Task: estimate the r2SCAN+rVV10 result for Fdd2 Sr3As4(110) on Pm-3m BaZrO3(100).
Answer: work of separation W_sep 0.966 J m⁻², minimum interfacial distance 2.49 angstrom and interface dipole Δ 0.571 eV

Q: What does r2SCAN+rVV10 give for TiO2(101) [P4_2/mnm] on top of hexagonal MoS2(0001)?
A: The work of separation W_sep is 0.375 J m⁻², the minimum interfacial distance is 2.96 angstrom and the interface dipole Δ is 0.190 eV.

Q: What does r2SCAN+rVV10 give for Cmcm NaAlF4(010) on R-3m GeSb2Te4(0001)?
A: The work of separation W_sep is 0.211 J m⁻², the minimum interfacial distance is 3.25 angstrom and the interface dipole Δ is -0.0858 eV.

Q: What does r2SCAN+rVV10 give for tetragonal Cu2CdSiTe4(110) on top of orthorhombic Si2CN4(100)?
A: The work of separation W_sep is 0.448 J m⁻², the minimum interfacial distance is 1.91 angstrom and the interface dipole Δ is -0.129 eV.

Q: What does r2SCAN+rVV10 give for P21/c La2SiO5(010) on Fdd2 Au2O3(100)?
A: The work of separation W_sep is 1.58 J m⁻², the minimum interfacial distance is 1.95 angstrom and the interface dipole Δ is -0.750 eV.

Task: estimate the r2SCAN+rVV10 result for orthorhombic Ca3SiO(100) on top of cubic GaAs(110).
Answer: work of separation W_sep 1.31 J m⁻², minimum interfacial distance 2.23 angstrom and interface dipole Δ -2.73 eV

Q: What does r2SCAN+rVV10 give for orthorhombic PdSi(011) on top of rhombohedral Bi2Se3(0001) (remark: this method failed a lab check: work of separation)?
A: The work of separation W_sep is 0.749 J m⁻².

Q: What does r2SCAN+rVV10 give for cubic RuSe2(100) on top of cubic CsBr(100)?
A: The work of separation W_sep is 0.636 J m⁻², the minimum interfacial distance is 2.66 angstrom and the interface dipole Δ is 0.377 eV.

Q: What does r2SCAN+rVV10 give for P63/mmc Co(10-10) on P21/m ZrTe3(001)?
A: The work of separation W_sep is 1.54 J m⁻², the minimum interfacial distance is 2.60 angstrom and the contact potential difference is -0.0890 eV.

Q: What does r2SCAN+rVV10 give for I4/mmm In(001) on Fm-3m ScS(100)?
A: The work of separation W_sep is 0.857 J m⁻², the minimum interfacial distance is 3.07 angstrom and the contact potential difference is 1.17 eV.

Task: estimate the r2SCAN+rVV10 result for cubic CdS(110) on top of wolframite-type ZnWO4(110).
Answer: work of separation W_sep 0.554 J m⁻², minimum interfacial distance 2.26 angstrom and interface dipole Δ -0.723 eV

Q: What does r2SCAN+rVV10 give for R-3m Y2C(0001) on I41md NbP(101)?
A: The work of separation W_sep is 3.84 J m⁻², the minimum interfacial distance is 2.64 angstrom and the contact potential difference is -1.49 eV.

Task: estimate the r2SCAN+rVV10 result for the W(110)/rock salt-type TaN(001) interface.
Answer: work of separation W_sep 3.91 J m⁻², work of adhesion (lesser of the work of separation and twice the metal surface energy) 3.91 J m⁻², contact angle θ 90.0 deg and interface spacing 2.24 angstrom

Q: What does r2SCAN+rVV10 give for tetragonal WSi2(001) on top of monoclinic NbAs2(20-1)?
A: The work of separation W_sep is 2.34 J m⁻², the minimum interfacial distance is 2.36 angstrom and the contact potential difference is -0.440 eV.

Q: What does r2SCAN+rVV10 give for α-Al(111) on top of hexagonal CdSe(11-20) (remark: this method failed a lab check: work of separation)?
A: The work of separation W_sep is 0.552 J m⁻².

Task: estimate the r2SCAN+rVV10 result for TaN(10-11) [P-62m] on top of fluorite-type DyH2(110).
Answer: work of separation W_sep 2.10 J m⁻², minimum interfacial distance 1.95 angstrom and contact potential difference 2.27 eV

Task: estimate the r2SCAN+rVV10 result for cubic LaPb3(111) on top of hexagonal CaIn2P2(0001) (remark: this method failed a lab check: work of separation).
Answer: work of separation W_sep 1.68 J m⁻²

Task: estimate the r2SCAN+rVV10 result for R-3m KLaTe2(11-20) on P-3m1 La2O2Se(01-11).
Answer: work of separation W_sep 0.778 J m⁻², minimum interfacial distance 2.25 angstrom and interface dipole Δ 0.240 eV

Task: estimate the r2SCAN+rVV10 result for Fm-3m TiN(100) on Pnnm RuP2(101) (remark: this method failed a lab check: work of separation).
Answer: work of separation W_sep 1.89 J m⁻²

Q: What does r2SCAN+rVV10 give for cubic ThN(111) on top of hexagonal AuSn(10-11), fit 3?
A: The work of separation W_sep is 2.71 J m⁻², the minimum interfacial distance is 3.03 angstrom and the contact potential difference is -0.679 eV.

Task: estimate the r2SCAN+rVV10 result for TiAl(101) on Ti-ended Ti2AlN(0001) (211 MAX structure).
Answer: work of separation W_sep 4.16 J m⁻², work of adhesion (lesser of the work of separation and twice the metal surface energy) 4.09 J m⁻², contact angle θ 0 deg and interface spacing 2.34 angstrom

Q: What does r2SCAN+rVV10 give for C-type Lu2O3(100) on top of rhombohedral Ga2O3(01-12)?
A: The work of separation W_sep is 1.97 J m⁻², the minimum interfacial distance is 1.79 angstrom and the interface dipole Δ is -0.933 eV.

Q: What does r2SCAN+rVV10 give for tetragonal FePd(001) on top of tetragonal Ga2AsP(001) [zincblende (100)] (remark: this method failed a lab check: work of separation)?
A: The work of separation W_sep is 2.59 J m⁻².

Q: What does r2SCAN+rVV10 give for the Au(111)/PbWO4(101) interface (remark: this method failed a lab check: a work of adhesion's change between two substrates)?
A: The work of separation W_sep is 0.530 J m⁻², the work of adhesion (lesser of the work of separation and twice the metal surface energy) is 0.530 J m⁻² and the contact angle θ is 125 deg.